DFT results

Compound; Space group; Theory; Remark; Electron band mass [mₑ]
monoclinic K2PbHfTe4; No. 10; r2SCAN; doubtful; 0.46
orthorhombic ScPb2NbO6; No. 38; r2SCAN; doubtful; 1.04
tetragonal NaCd2AlS4; No. 121; HSE06; -; 0.23
Cs2SrZnI2Br4; I4/mmm; M06-SX; -; 0.30
tetragonal Rb2Mg2AsBi; No. 99; LDA; -; 0.09
tetragonal LiAgGa2Se4; No. 82; N12; -; 0.15
tetragonal MgBeSn2As4; No. 82; rVV10; doubtful: the gap is so narrow that the bands may be inverted; 0.03
rhombohedral LiFeF6; No. 148; LDA; doubtful; 2.83
Ti2Pt2GePb; R3m; rSCAN; -; 0.99
hexagonal AgAuAl2O4; No. 187; r2SCAN+D3(BJ); -; 0.56
monoclinic Na2YScTe4; No. 10; PBEsol; doubtful; 0.52
rhombohedral CaLaAsS; No. 160; PBEsol; -; 0.29
monoclinic Cs2Zn2AsP; No. 12; optB88-vdW; -; 0.07
monoclinic InAlTeS2; No. 8; HSE06+D3(BJ); doubtful; 0.50
orthorhombic Hg3ZnSeSTe2; No. 38; HSE06; -; 0.04
NaLi3Be2Te3S; Cm; HISS; -; 0.72
monoclinic Cd3InGa2P3Se3; No. 8; PBEsol; -; 0.06
monoclinic SrPbCdO2ICl; No. 8; PBEsol; -; 0.70
monoclinic HfZr2O6; No. 8; MVS; -; 1.21
rhombohedral Rb2AuH; No. 166; MS1; doubtful; 0.41
monoclinic BaScTe3; No. 12; MVS; -; 0.56
rhombohedral CaSn2N2; No. 166; rev-vdW-DF2; -; 1.22
monoclinic Al2B4AsP5; No. 8; MS-PBEl; doubtful; 0.37
Li2Be2PAs; P-6m2; rSCAN; -; 0.31